Computed values

We ran transition-state theory on r2SCAN+rVV10 on a single W atom adsorbed on Cu(110) at a biaxial strain of −1.5% (remark: not checked against measurements; the adatom is metastable, as it's lower once it enters or rearranges the surface; the adatom is partly embedded, or the surface buckles under it; the prefactor is assumed, and may be tenfold off; only a scale, as the barrier is under 3 kT) and found that its rate constant k_ex(25 °C) per path for exchange with a surface atom is 4.7e+12 s⁻¹, its rate constant k_ex(100 °C) per path for exchange with a surface atom is 4.9e+12 s⁻¹, its rate constant k_ex(250 °C) per path for exchange with a surface atom is 5.2e+12 s⁻¹ and its rate constant k_ex(400 °C) per path for exchange with a surface atom is 5.4e+12 s⁻¹.